Simulation summary

HISS predicts that a defect complex of an O vacancy and 2 N substituted for 2 adjoining O in the vicinity of the a-SiO₂–a-InGaZnO₄ interface (structural model 2) (depth in a-InGaZnO₄ = 0.5 Å, relative to interface 1) (remark: one site in one model; shallow levels aren't counted) has a stable charge state q at EF = EV (amorphous InGaZnO₄) of 3 e and a thermodynamically stable charge state for EF at the a-InGaZnO₄ CBM of 0.00 e.